With PET-OMAD-S (machine-learned potential), we obtain for La₂AlSi (Amm2) a lowest optical phonon at the zone centre (negative if imaginary) of 91.10 cm⁻¹.
Calculations on Ga₃NPSb (Cm) with GGA-PBEsol yield a lowest optical phonon at the zone centre (negative if imaginary) of 56.05 cm⁻¹.
Calculations on Ta₃TiVC₅ (I4mm) with PET-OMAD-S (machine-learned potential) yield a lowest optical phonon at the zone centre (negative if imaginary) of 85.57 cm⁻¹.
With SevenNet-l3i5 (machine-learned potential), we obtain for V2CoPd (P4/mmm) a lowest optical phonon at the zone centre (negative if imaginary) of 101.1 cm⁻¹.